Simulation summary

| Crystal | Symmetry | Case | Theory | out-of-plane strain ε_⊥ for the (0001) orientation [%] |
|---|---|---|---|---|
| MgNiO2 | R-3m | -1.2% biaxial strain in the (0001) plane | DFT (PBEsol) | 0.974 |
| In2Ga3As5 | R3m | +1.5% biaxial strain in the (0001) plane | DFT (PBEsol) | -0.785 |
| Ta5Al2C3 | R-3m, #166 | +2% (0001) biaxial strain | DFT (PBE) | -1.574 |
| Ge2Si2C | R3m | -3% biaxial strain in the (0001) plane | DFT (PBEsol) | 1.943 |
| Ti2TaNbN4 | R3m | +0.8% biaxial strain in the (0001) plane | r2SCAN meta-GGA | -0.780 |
| ordered Mg0.5Zn0.5Se | P6_3mc, #186 | +1.2% (0001) biaxial strain | DFT-LDA | -0.941 |
| Hf5Ga3 | P6_3/mcm, #193 | -1.2% (0001) biaxial strain | r2SCAN meta-GGA | 0.727 |
| Ga2AlAs3 | P3m1, #156 | +1.5% (0001) biaxial strain | DFT (PBEsol) | -0.752 |
| Al2AsSb | P3m1 | -1% biaxial strain in the (0001) plane | DFT (PBEsol) | 0.498 |
| AgCrSe2 | R3m, #160 | -0.5% (0001) biaxial strain | DFT (PBE) | 0.408 |
| MgZn5O6 | P3m1 | +1% biaxial strain in the (0001) plane | DFT (PBEsol) | -1.050 |
| TiTa7Al2C6 | P3m1, #156 | -1% (0001) biaxial strain | r2SCAN meta-GGA | 0.719 |
| ordered WSe1.75Te0.25 | P3m1, #156 | +2% (0001) biaxial strain | PBE+D3(BJ) | -0.761 |
| InGaN2 | P3m1 | -1% biaxial strain in the (0001) plane | DFT (PBE) | 0.555 |
| LaCeO3 | P3m1, #156 | +0.8% (0001) biaxial strain | DFT (PBEsol) | -1.033 |
| 1T-HfS2 | P-3m1 | -3% biaxial strain in the (0001) plane | PBE+D3(BJ) | 1.048 |